DFT results

Calculations on the reaction O-H* + ZrCp(NMe2)3 → O-Zr(C5H5)(NMe2)2* + HNMe2 (first ligand exchange) on hydroxylated monoclinic ZrO2(001), with 7.5 bridging OH per nm² (1.07 nm² cell) with r2SCAN+rVV10 (remark: this method missed its lab check on barriers) yield an activation barrier (from the adsorbed state) of 0.11 eV, a transition-state energy (relative to the separated reactants) of -1.27 eV and a reverse barrier (from the adsorbed products) of 0.21 eV.

Calculations on the reaction Ru(CH2CHCHCH2)(CO)3(g) + 11 O3(g) → Ru(s) + 4 CO2(g) + 3 CO(g) + 11 O2(g) + 3 H2O(g) with optB88-vdW//rev-vdW-DF2 (remark: this method missed its lab check, putting depositions too far uphill) yield an electronic reaction energy of -35.77 eV, a reaction free energy with each gas at 1 bar (200 °C) of -41.89 eV, a reaction free energy with each gas at 1 bar (300 °C) of -43.17 eV and a reaction free energy with each gas at 1 bar (400 °C) of -44.42 eV.

With HSE06, we obtain for an O vacancy with added H near the interface of amorphous Al2O3 on amorphous InGaZnO4 (1.4 Å into the amorphous Al2O3 from interface 2) (remark: one site in one model; shallow levels aren't counted; the passivant doesn't stay bonded at the defect; includes a wider rearrangement of the stack; its depth differs with its charge) a stable charge across the gap of amorphous InGaZnO4 of 3 e.

Calculations on a freestanding (010)-oriented Hf0.5Zr0.5O2 thin film 6 cation layers thick, cut from the ferroelectric orthorhombic Pca2_1 phase (P ∥ c, alt. Hf/Zr planes, O swapped for 2 F on both sides, 2× per side per 27 Å²) with HSE06 on r2SCAN+rVV10 geometries (remark: not checked against measurements) yield an energy of the crystal that it was cut from relative to the bulk monoclinic (P21/c) phase of 66.5 meV per cation.

Calculations on a free-standing (001) film of 6 cation layers cut from polar orthorhombic (Pca21) ZrO2 (polar axis c, 1×2 cell, with 2 × (OH⁻ added on the positive face and H⁺ added on the negative face), doped with 1 Sr for Zr and 1 O vacancy per 53 Å² cell, dopants in the outermost cation layer at the polarization's negative face) with r2SCAN+rVV10 (remark: not checked against measurements) yield a mean effective coordination number of Sr of 5.3, a mean bond length of Sr of 2.548 Å, a mean Bader charge of Sr of 1.65 e, a shortest distance from Sr to O vacancy of 1.51 Å and a mean change in the bond vectors far from the dopants of 0.01 Å.

Calculations on the reaction 2 N (adatoms) → N2(g) (desorption of a group V dimer) at two adatoms in neighbouring hollows (bare N and bare N) on clean GaN(0001) with N adatoms (not counting the cost of moving one adatom there from the 2×2 pattern, 1.05 nm² cell) with rev-vdW-DF2//r2SCAN+rVV10 (remark: not checked against measurements) yield a reaction energy (to the separated products) of -0.34 eV.

With r2SCAN ΔSCF, we obtain for an O atom (neighbours Ga at 1.85 Å (which has 4 O), Ga at 1.86 Å (5 O), In at 2.23 Å (6 O)) in In-Ga-Zn oxide (amorphous, 1:2:1 metal atomic ratio) (quenched structure 1, no defects) (remark: not checked against measurements; a learned potential made the glass) a core-level O 1s binding-energy shift (relative to its element's mean in the defect-free film) of -0.21 eV.

With r2SCAN+rVV10, we obtain for Sb_3 cluster adsorbed on bare tetragonal W2N(001) adopting the β-Mo2N structure (before reaction with the surface) (remark: this method missed its lab check; the slab's magnetism may be an artefact; the surface is metastable, as it has a lower form) an energy of the heaped or upright form less the flat-lying form of 3.27 eV.

With r²SCAN, we obtain for a Na_Mg center in MgO a unpaired electrons (charge 0) of 1 and a unpaired electrons (charge -1) of 0.0.

Calculations on the addition channel of the gas-phase MoO2Cl2 + HCHO reaction leading to Mo(HCOO)(OH)Cl2 with transition-state theory with Eckart tunneling on ωB97M-V//ωB97X-D3(BJ) (remark: not checked against measurements; needs a change of spin, so may be far slower; may be far slower at low pressure) yield a log10 of the reaction probability per collision (100 °C, singlet path, high-pressure limit) of -33.8, a log10 of the reaction probability per collision (200 °C, singlet path, high-pressure limit) of -28.4, a log10 of the reaction probability per collision (300 °C, singlet path, high-pressure limit) of -24.7 and a log10 of the reaction probability per collision (400 °C, singlet path, high-pressure limit) of -21.9.

With RPBE, we obtain for a Re_Ti center in C54-TiSi2 (remark: not checked against measurements) a lowest principal value of the elastic dipole (positive if it expands the crystal) of -5.4 eV, a middle principal value of the elastic dipole (positive if it expands the crystal) of -5.2 eV and a highest principal value of the elastic dipole (positive if it expands the crystal) of -4.1 eV.

With HSE06 ΔSCF on r2SCAN+rVV10 geometries, we obtain for a C atom (bonded to 2 O and C) of intact adsorbed acetic acid on clean InP(110) surface (adsorption density 0.68 nm⁻²) (remark: not checked against measurements; less sure, as electrons probably drifted into a level that the hole pulls down) a core-level C 1s binding-energy shift (relative to C bonded to 2 O and C in gaseous AcOH) of -1.39 eV.

Calculations on the gas-phase insertion In(CH3)3 + SiH2 → In(SiH2CH3)(CH3)2 with r2SCAN-D4//ωB97X-D3(BJ) yield a reaction enthalpy at 298 K of -289.8 kJ/mol.

With PBE0-D3(BJ)//ωB97X-D3(BJ), we obtain for the gas-phase ion-pair formation e⁻ + Si(SiMe3)Cl2 → Si(SiMe3)Cl⁺ + Cl⁻ + e⁻ (remark: not checked against measurements) a thermochemical threshold energy at 0 K of 7.60 eV.

With rev-vdW-DF2 on r2SCAN+rVV10 geometries, we obtain for Na adatom on free-standing single-layer 1H-MoS2 containing three empty S columns about one ring (remark: not checked against measurements) a barrier to pass through the sheet from where it lands of 4.36 eV.

Calculations on an O atom (bonded to 1 In and 2 Ga; 2.42 Å from the defect) at an O vacancy (charge 0; the missing O was bonded to 4 Ga; nearest metals Ga at 1.8 Å, Ga at 2.1 Å, Ga at 2.3 Å, Ga at 2.3 Å and Ga at 3.2 Å) in amorphous InGaO_x (In/Ga = 1/2) with r²SCAN (remark: not checked against measurements; a learned potential made the glass; with the core hole its sign may differ) yield an initial-state O 1s binding-energy shift (relative to its element's mean in the defect-free film) of 0.17 eV and an initial-state O 1s binding-energy shift (relative to the same atom without the defect) of 0.14 eV.